{"compound": "Mn3GeN2", "space_group": "P63/mmc", "method": "SOGGA11", "magnetic moment [μB/atom]": 0.70}
{"compound": "W3VS6Se2", "space_group": "P3m1", "system": "under an applied pressure of 2 GPa", "method": "HSE03", "magnetic moment [μB/atom]": 0.08}
{"compound": "TiCoPtAl", "space_group": "F-43m", "system": "+2.4% strain along the [001] axis, no transverse cell relaxation", "method": "PBEsol", "magnetic moment [μB/atom]": 0.39}
{"compound": "V2CoNi2Si4", "space_group": "P3m1", "method": "OFR2", "magnetic moment [μB/atom]": 0.16}